| crystal | symmetry | system | theory | computed widest gap near the Fermi level [eV] | computed gap between filled and empty levels [eV] | net spin moment of the cell [μB] | largest spin moment on one atom [μB] |
|---|---|---|---|---|---|---|---|
| Cs3AgF4 | Immm | neutral V_Ag center, 32-atom cell | HSE06 | 3.386 | 0.574 | 1 | 0.577 |